{"compound": "hexagonal BeNaP(11-20) surface", "space_group": "P63/mmc", "system": "7.3 Å thick film", "method": "SOGGA", "computed min. direct gap [eV]": 1.765}
{"compound": "monoclinic ordered MoS1.25Se0.5Te0.25", "space_group": "Pm", "system": "2D slab, thickness of 3 layers", "method": "HISS", "computed min. direct gap [eV]": 0.975}